{"compound": "monoclinic Y3CoAl3", "space_group": "C2/m", "method": "r2SCAN", "remark": "metallic, and in good metals electrons carry most of the heat", "bulk/shear modulus ratio": 1.81, "longitudinal sound velocity [km s⁻¹]": 5.23, "transverse wave speed cT [km s⁻¹]": 2.95, "mean sound velocity vm [km s⁻¹]": 3.28, "Debye characteristic temperature [K]": 348, "lower limit of lattice thermal conductivity [W/m-K]": 0.78}
{"compound": "tetragonal Sc2RuAg2", "space_group": "I4/mmm", "method": "r2SCAN", "remark": "metallic, and in good metals electrons carry most of the heat", "bulk/shear modulus ratio": 2.40, "longitudinal sound velocity [km s⁻¹]": 4.82, "transverse wave speed cT [km s⁻¹]": 2.50, "mean sound velocity vm [km s⁻¹]": 2.79, "Debye characteristic temperature [K]": 319, "lower limit of lattice thermal conductivity [W/m-K]": 0.80}
{"compound": "Sr3Pd7Ga2", "space_group": "R-3m", "method": "r2SCAN", "remark": "metallic, and in good metals electrons carry most of the heat", "bulk/shear modulus ratio": 2.43, "longitudinal sound velocity [km s⁻¹]": 4.19, "transverse wave speed cT [km s⁻¹]": 2.16, "mean sound velocity vm [km s⁻¹]": 2.42, "Debye characteristic temperature [K]": 268, "lower limit of lattice thermal conductivity [W/m-K]": 0.65}
{"compound": "orthorhombic NiPd6Al2", "space_group": "Fmmm", "method": "r2SCAN", "remark": "metallic, and in good metals electrons carry most of the heat", "bulk/shear modulus ratio": 2.95, "longitudinal sound velocity [km s⁻¹]": 5.02, "transverse wave speed cT [km s⁻¹]": 2.43, "mean sound velocity vm [km s⁻¹]": 2.73, "Debye characteristic temperature [K]": 337, "lower limit of lattice thermal conductivity [W/m-K]": 0.94}
{"compound": "La2O2Te", "space_group": "I4/mmm", "method": "r2SCAN", "bulk/shear modulus ratio": 2.01, "longitudinal sound velocity [km s⁻¹]": 4.31, "transverse wave speed cT [km s⁻¹]": 2.35, "mean sound velocity vm [km s⁻¹]": 2.63, "Debye characteristic temperature [K]": 277, "lower limit of lattice thermal conductivity [W/m-K]": 0.63}
{"compound": "orthorhombic SrIr5Zn7", "space_group": "Imm2", "method": "r2SCAN", "remark": "metallic, and in good metals electrons carry most of the heat", "bulk/shear modulus ratio": 2.47, "longitudinal sound velocity [km s⁻¹]": 4.33, "transverse wave speed cT [km s⁻¹]": 2.22, "mean sound velocity vm [km s⁻¹]": 2.49, "Debye characteristic temperature [K]": 295, "lower limit of lattice thermal conductivity [W/m-K]": 0.77}
{"compound": "C15H15Hf", "space_group": "P63/m", "method": "r2SCAN+rVV10", "bulk/shear modulus ratio": 1.62, "longitudinal sound velocity [km s⁻¹]": 3.46, "transverse wave speed cT [km s⁻¹]": 2.01, "mean sound velocity vm [km s⁻¹]": 2.24, "Debye characteristic temperature [K]": 324, "lower limit of lattice thermal conductivity [W/m-K]": 0.99}
{"compound": "tetragonal Nb8PdGe2Sb4", "space_group": "I-42m", "method": "r2SCAN", "remark": "metallic, and in good metals electrons carry most of the heat", "bulk/shear modulus ratio": 2.09, "longitudinal sound velocity [km s⁻¹]": 5.45, "transverse wave speed cT [km s⁻¹]": 2.94, "mean sound velocity vm [km s⁻¹]": 3.29, "Debye characteristic temperature [K]": 369, "lower limit of lattice thermal conductivity [W/m-K]": 0.90}
{"compound": "ScPdPt6", "space_group": "P4/mmm", "method": "r2SCAN", "remark": "metallic, and in good metals electrons carry most of the heat", "bulk/shear modulus ratio": 2.77, "longitudinal sound velocity [km s⁻¹]": 4.40, "transverse wave speed cT [km s⁻¹]": 2.17, "mean sound velocity vm [km s⁻¹]": 2.44, "Debye characteristic temperature [K]": 291, "lower limit of lattice thermal conductivity [W/m-K]": 0.78}
{"compound": "tetragonal Y3Si6N11", "space_group": "P4bm", "method": "r2SCAN", "bulk/shear modulus ratio": 1.50, "longitudinal sound velocity [km s⁻¹]": 8.38, "transverse wave speed cT [km s⁻¹]": 4.98, "mean sound velocity vm [km s⁻¹]": 5.52, "Debye characteristic temperature [K]": 720, "lower limit of lattice thermal conductivity [W/m-K]": 2.0}
{"compound": "tetragonal DyNi2Ge2", "space_group": "I4/mmm", "method": "r2SCAN", "remark": "metallic, and in good metals electrons carry most of the heat", "bulk/shear modulus ratio": 2.40, "longitudinal sound velocity [km s⁻¹]": 4.79, "transverse wave speed cT [km s⁻¹]": 2.48, "mean sound velocity vm [km s⁻¹]": 2.77, "Debye characteristic temperature [K]": 329, "lower limit of lattice thermal conductivity [W/m-K]": 0.86}
{"compound": "tetragonal YTaPt6", "space_group": "P4/mmm", "method": "r2SCAN", "remark": "metallic, and in good metals electrons carry most of the heat", "bulk/shear modulus ratio": 2.20, "longitudinal sound velocity [km s⁻¹]": 4.45, "transverse wave speed cT [km s⁻¹]": 2.37, "mean sound velocity vm [km s⁻¹]": 2.65, "Debye characteristic temperature [K]": 310, "lower limit of lattice thermal conductivity [W/m-K]": 0.79}
{"compound": "Cu4ZnIn", "space_group": "F-43m", "method": "r2SCAN", "remark": "metallic, and in good metals electrons carry most of the heat", "bulk/shear modulus ratio": 3.98, "longitudinal sound velocity [km s⁻¹]": 4.37, "transverse wave speed cT [km s⁻¹]": 1.90, "mean sound velocity vm [km s⁻¹]": 2.14, "Debye characteristic temperature [K]": 267, "lower limit of lattice thermal conductivity [W/m-K]": 0.79}
{"compound": "orthorhombic Li5CrI8", "space_group": "Cmmm", "method": "r2SCAN+U+rVV10", "bulk/shear modulus ratio": 1.53, "longitudinal sound velocity [km s⁻¹]": 2.84, "transverse wave speed cT [km s⁻¹]": 1.68, "mean sound velocity vm [km s⁻¹]": 1.86, "Debye characteristic temperature [K]": 180, "lower limit of lattice thermal conductivity [W/m-K]": 0.36}
{"compound": "CaSb4O4(SO4)2(OH)2·2H2O", "space_group": "C2/c", "method": "r2SCAN+rVV10", "bulk/shear modulus ratio": 2.21, "longitudinal sound velocity [km s⁻¹]": 4.27, "transverse wave speed cT [km s⁻¹]": 2.27, "mean sound velocity vm [km s⁻¹]": 2.54, "Debye characteristic temperature [K]": 332, "lower limit of lattice thermal conductivity [W/m-K]": 0.95}
{"compound": "NiCr2V3(PO4)6", "space_group": "P1", "method": "r2SCAN+U", "bulk/shear modulus ratio": 2.67, "longitudinal sound velocity [km s⁻¹]": 8.20, "transverse wave speed cT [km s⁻¹]": 4.10, "mean sound velocity vm [km s⁻¹]": 4.60, "Debye characteristic temperature [K]": 604, "lower limit of lattice thermal conductivity [W/m-K]": 1.8}